Within PBEsol, the indium gallium oxide InGaO3 in R-3, rhombohedral (biaxially strained by +1.2% in the (0001) plane) is found to have a lattice constant a of 5.305 Å, a lattice constant c of 13.97 Å, a density of 6.805 g/cm³, a mean distance to the nearest neighbour of 2.001 Å, a shortest distance from Ga to its first shell of neighbours of 1.971 Å and a longest distance from Ga to its first shell of neighbours of 2.085 Å.
Within PBEsol, BaCuRuAs2 in I-4m2 is found to have a volume of 20.5 Å³/atom.